Calculated properties

formula & space group & system & functional & result \\
\hline
monoclinic AlSc2Si2 & C2/m & Ga substitutional on Si, 1 out of 12 & r2SCAN & lattice constant a 6.769 Å; lattice constant b 8.106 Å; lattice constant c 3.950 Å; mean distance from the doped site to its 9 nearest neighbours 2.739 Å; change in volume per atom 0.627 % \\
orthorhombic S2Sc2Se & Immm & - & HSE06 & lattice constant a 3.758 Å; lattice constant b 5.103 Å; lattice constant c 11.90 Å \\